Computed values

| crystal | space group | case | theory | band gap of the r2SCAN starting point for G0W0 [eV] |
|---|---|---|---|---|
| CrSbO4 | Cmmm, No. 65 | start: r²SCAN | DFT (r2SCAN) | 1.26 |
| Cs2KFeF6 | Fm-3m | - | DFT (r2SCAN) | 2.85 |
| MnB2O4 | C2/c | start: r²SCAN | DFT (r2SCAN) | 3.62 |
| MnSi(BO3)2 | R-3, No. 148 | start: r²SCAN | DFT (r2SCAN) | 3.94 |
| Cd2Mn3O8 | C2/m, No. 12 | - | DFT (r2SCAN) | 1.78 |
| Sr2FeO3 | Immm, No. 71 | start: r²SCAN | DFT (r2SCAN) | 1.17 |
| cubic perovskite AgNiF3 | Pm-3m | start: r²SCAN | DFT (r2SCAN) | 1.50 |
| CrRh2VO6 | R3, No. 146 | start: r²SCAN | DFT (r2SCAN) | 0.80 |
| BaNi2F6 | Fm-3m | start: r²SCAN | DFT (r2SCAN) | 3.26 |
| LaCu2O4 | C2/c | start: r²SCAN | DFT (r2SCAN) | 0.36 |
| FeTaO4 | I41md | start: r²SCAN | DFT (r2SCAN) | 1.67 |
| CrNbO4 | Cmmm, No. 65 | start: r²SCAN | DFT (r2SCAN) | 0.59 |
| CrAsO4 | I41md | start: r²SCAN | DFT (r2SCAN) | 0.45 |
| Cd2CoO4 | Fddd, No. 70 | start: r²SCAN | DFT (r2SCAN) | 0.87 |
| infinite-layer SrFeO2 | - | start: r²SCAN | DFT (r2SCAN) | 0.52 |
| BeFe2(SO4)F4 | Amm2 | start: r²SCAN | DFT (r2SCAN) | 1.16 |
| Na2NiFeO4 | P-1, No. 2 | start: r²SCAN | DFT (r2SCAN) | 0.55 |
| perovskite KVF3 | Pm-3m | start: r²SCAN | DFT (r2SCAN) | 2.28 |